First-principles data

EAM (force field) gives the (11-20) surface of intermetallic Ni7Cu2 [P-31m] (6.4 Å thick) a γ_surf of 3.23 J m⁻².
rVV10 gives a sheet of Ti2Sn3SSe9 [Cm] (1 layer) an energy of cleavage of 0.38 J m⁻².
optB88-vdW predicts that Ga substituting for Zn in Mg6ZnAl [C2/m] (1 in 4) (remark: doubtful: it includes the strain energy of another functional's geometry) has a substitution energy E_sub of -0.15 eV.
MS0 predicts that Al substituting for Zn (4-fold site) in Sr3Cu3Zn8 [Immm] (12.5% Al) has an electronic DOS in a window of about ±0.4 eV centered on the Fermi energy of 0.402 states/eV per atom.